DFT results

r²SCAN predicts that orthorhombic Be2B2O5 (space group Cmc21, No. 36) (temperature: 900) has a lattice thermal conductivity in its best direction at 900 K by the Boltzmann equation in r2SCAN of 20.42 W/(m K), a mean lattice thermal conductivity with one isotope of each element at 900 K by the Boltzmann equation in r2SCAN of 15.09 W/(m K), a share of the heat-carrying phonons' scattering that is by four-phonon collisions at 900 K by the Boltzmann equation in r2SCAN of 8.0 %, a free path beyond which half of the heat is carried at 900 K by the Boltzmann equation in r2SCAN of 23.0 nm, a lattice thermal conductivity along a at 900 K by the Boltzmann equation in r2SCAN of 11.06 W/(m K) and a lattice thermal conductivity along b at 900 K by the Boltzmann equation in r2SCAN of 13.61 W/(m K).